{"compound": "α-cristobalite SiO2(101) with 4.9 single silanols per nm²", "system": "reaction Ga-O-H* + LaCp3 → Ga-O-La(C5H5)2* + CpH (next cycle's ligand exchange; following O-H* + GaMe3 → O-GaMe2* + CH4 and then O-GaMe2* + H2O → O-GaMe(OH)* + CH4 and then O-GaMe(OH)* + H2O → O-Ga(OH)2* + CH4; the grafted Ga is bonded to one O and one OH of the surface), 1.63 nm² cell", "method": "r2SCAN+rVV10", "remark": "the reference surface relaxed to a lower form; the starting fragment isn't quite the equation's", "highest occupied orbital energy E_HOMO of the unreacted slab (vacuum level at zero) [eV]": -7.75, "lowest unoccupied orbital energy of the unreacted slab on the vacuum scale [eV]": -1.67, "outward dipole moment of the cell at the transition state relative to the unreacted surface [e Å]": 0.11}